{"formula": "monoclinic C4H4FN3O", "sg": "P21/c, #14", "case": "at 2 gigapascals", "xc": "LDA", "direction-averaged hole mass m_h (harmonic mean) [mₑ]": 2.801}
{"formula": "rhombohedral Mg7S5Se2", "sg": "R-3m, #166", "case": "(0001) in-plane biaxial strain of -1.6%", "xc": "HSE06", "a-axis lattice constant [Å]": 3.663, "c lattice constant [Å]": 64.39, "D_calc [g/cc]": 3.251, "average nearest-neighbor distance ⟨d_NN⟩ [Å]": 2.602, "min. Se–1NN distance [Å]": 2.664, "maximum distance from Se to its first-shell neighbors [Å]": 2.664}
{"formula": "tetragonal silver tungsten oxide (Ag4WO5)", "sg": "I4/m, #87", "case": "+2% (001) biaxial strain, out-of-plane dimension fixed", "xc": "PET-OMat-S (machine-learned potential)", "strain energy per atom [meV per atom]": 3.512, "average of the two in-plane principal stresses (tension taken as positive) [GPa]": 1.968}
{"formula": "NbTaCr2C4", "sg": "R-3m", "xc": "PET-OMat-S (machine-learned potential)", "remark": "without LO-TO splitting", "highest optical phonon frequency at Γ [cm-1]": 652}
{"formula": "orthorhombic sodium ruthenium iron phosphide (NaRuFeP2)", "sg": "F222, #22", "case": "ordered F222 structure", "xc": "r²SCAN", "D_calc [g/cc]": 5.547, "average nearest-neighbor distance ⟨d_NN⟩ [Å]": 2.374, "a-axis lattice constant [Å]": 5.514, "b lattice parameter [Å]": 9.493, "c lattice constant [Å]": 16.60}
{"formula": "hexagonal intermetallic Y3Ni2Ag3", "sg": "P-62m, #189", "case": "(0001) in-plane biaxial strain of -2%", "xc": "r²SCAN", "remark": "doubtful: the average over energy may be far from the value at the Fermi level itself, and can even change the other way", "density of states within about 0.2 eV of the Fermi energy [states/eV per atom]": 0.653}
{"formula": "trigonal sodium strontium selenide (Na2SrSe2)", "sg": "P-3m1, #164", "case": "+2% (11-20) biaxial strain, out-of-plane dimension fixed", "xc": "MACE-MPA-0+D3(BJ) (machine-learned potential)", "strain energy per atom [meV per atom]": 5.294, "average of the two in-plane principal stresses (tension taken as positive) [GPa]": 1.492}
{"formula": "triclinic C4N5Te3", "sg": "P-1, #2", "xc": "MN12-SX", "calculated band gap [eV]": 0.0}
{"formula": "trigonal cobalt platinum ruthenium silicide (CoPtRu2Si5)", "sg": "P3m1, #156", "case": "lattice fixed to that of CoPtNi2Si5", "xc": "HSE06", "density of states within about 0.2 eV of the Fermi energy [states/eV per atom]": 0.397}
{"formula": "orthorhombic intermetallic Ta4VPd", "sg": "Amm2, #38", "xc": "r²SCAN", "density of states within about 0.2 eV of the Fermi energy [states/eV per atom]": 0.834}
{"formula": "MoCo7", "sg": "P-6m2", "xc": "EAM (force field)", "softest optical mode frequency at q = 0 (negative if unstable) [cm-1]": 69.17}
{"formula": "orthorhombic intermetallic Rh3Co2", "sg": "Cmmm, #65", "xc": "PET-OMat-S (machine-learned potential)", "G_VRH [GPa]": 103.9, "polycrystalline Young's modulus (Hill) [GPa]": 262.3, "ν_VRH": 0.262, "polycrystalline longitudinal sound velocity [km/s]": 5.439, "transverse elastic wave velocity in the polycrystal [km/s]": 3.088, "elastic-constant Debye temperature T_D [K]": 434.7}